Calculated properties

NiIrGe (P4/nmm), (001) surface, 12.2 Å film; DFT-PBE (remark: doubtful: it includes the strain energy of another functional's geometry); specific surface energy 1.51 J/m²
LiSc2Ga2 (P4/mbm, No. 127), (1 0 0) slab, 13.7 Å film; rev-vdW-DF2 (remark: doubtful: it includes the strain energy of another functional's geometry); specific surface energy 1.52 J/m²